DFT results

crystal & symmetry & system & theory & remark & formation energy [eV per atom] \\
\hline
Pb2Cd2SSe3 & No. 160 & - & HSE06 hybrid DFT & - & -0.56 \\
AgLaSe2 & No. 166 & - & DFT (PBEsol) & - & -1.21 \\
Zr4HfSiN2 & P-6m2 & - & r2SCAN meta-GGA & - & -1.12 \\
As2S2Se & No. 166 & - & HSE06+D3(BJ) & - & -0.09 \\
MoCr4In & F-43m & - & HSE06 hybrid DFT & - & 0.88 \\
Ag2ZnAlTe4 & No. 40 & - & PET-OMat-S (machine-learned potential) & - & -0.28 \\
Hf2Ir3CuSi4 & No. 115 & - & PET-OMat-S (machine-learned potential) & - & -0.73 \\
Ba2LaAcO4Cl2 & No. 38 & - & r2SCAN meta-GGA & - & -3.25 \\
CaCoIn2 & No. 63 & - & optPBE-vdW & - & -0.21 \\
In8P3Sb5 & No. 8 & Cm-type order, 54% pairs of dissimilar atoms & r2SCAN meta-GGA & - & -0.26 \\
TaPtSi & No. 189 & - & vdW-DF-cx & doubtful: it includes the strain energy of another functional's geometry & -0.67 \\
MoNi8 & No. 139 & - & DFT (PBEsol) & - & -0.06 \\
Ca8Te3SeCl8 & No. 12 & - & mBEEF & doubtful: it includes the strain energy of another functional's geometry & -2.14 \\
Sc2IrCo & I41/amd & - & r2SCAN meta-GGA & doubtful: it includes the strain energy of another functional's geometry & -0.75 \\
Pd2Sn3Pb & No. 224 & - & DFT-LDA & doubtful: it includes the strain energy of another functional's geometry & -0.34 \\
GeSn8C & No. 160 & - & MS-PBEl & doubtful: it includes the strain energy of another functional's geometry & 0.39 \\
Ba2Ni4Sn3Bi & No. 115 & - & DFT-LDA & - & -0.40 \\
Ni6AgAu & P4/mmm & spins ferromagnetic & r2SCAN meta-GGA & - & 0.17 \\
Sn2SbTeSe3 & C2 & - & r2SCAN meta-GGA & - & -0.27 \\
TaNb3Pt4Si4 & No. 6 & - & DFT (PBEsol) & - & -0.83 \\
CaCu2Sn2 & No. 63 & - & revTPSS & doubtful: it includes the strain energy of another functional's geometry & -0.30 \\
Sc2AsSb & P63/mmc & - & AM05 & - & -1.17 \\
La2Pd2Cd & No. 127 & - & HSE06 hybrid DFT & doubtful: it includes the strain energy of another functional's geometry & -0.90 \\
Hf4GaGeB2 & No. 187 & - & HSE06 hybrid DFT & - & -0.58 \\
RbScS2 & P63/mmc & - & DFT (PBEsol) & - & -1.79 \\
ZrNiSi2 & Pmn21 & - & DFT (PBEsol) & - & -0.73 \\
GaAlBAs3 & No. 8 & - & SCAN & - & -0.24 \\
Y4AsSb2Se & No. 74 & Imma-type order, 62% pairs of dissimilar atoms & DFT-LDA & doubtful: it includes the strain energy of another functional's geometry & -1.50 \\
cubic Laves phase ZrNi2 & - & - & RPA@r²SCAN & - & -0.41 \\
TaIr & No. 221 & - & vdW-DF3-opt1 & - & -0.26 \\
C50H56F4N4S2 & No. 2 & - & rVV10 & - & -0.17 \\
MnInGe & No. 107 & - & DFT (PBEsol) & - & 0.15 \\